First-principles data

Calculations on monoclinic ordered CdSnSb$_{1.5}$P$_{0.5}$ (C2, no. 5) with PET-MAD-S 1.6 (machine-learned potential) yield an average volume per atom of 32.3 Å^3/atom.